Q: What does r2SCAN give for an unsupported (0001) film with a thickness of 1.11 nm, made of hexagonal molybdenum phosphide (No. 187) (7 atomic layers, Mo-terminated on both sides, ordered N adlayer of 5.5 atoms/nm² on the top surface, T = 300 K, transport along [11-20]) (remark: not checked against measurements)?
A: The ballistic-limit G/W (chemical potential shift Δμ = -0.2 eV) is 7.22 G₀/nm, the ballistic-limit G/W (chemical potential shift Δμ = -0.1 eV) is 6.30 G₀/nm, the ballistic-limit G/W (chemical potential shift Δμ = +0.1 eV) is 5.84 G₀/nm and the ballistic-limit G/W (chemical potential shift Δμ = +0.2 eV) is 4.77 G₀/nm.